Calculated properties

Compound & Space group & System & Functional & Defect formation energy [eV] \\
\hline
orthorhombic MgSn$_{3}$Zn$_{2}$O$_{6}$ & #25 & neutral point defect $\mathrm{Mg_{i}}$, 24-atom supercell, referenced to the pure elements & rev-vdW-DF2 & -0.53 \\
orthorhombic KPdH & #63 & neutral point defect $\mathrm{Va_{Pd}}$, 36-atom supercell, referenced to the pure elements & MACE-MPA-0 (machine-learned potential) & 0.47 \\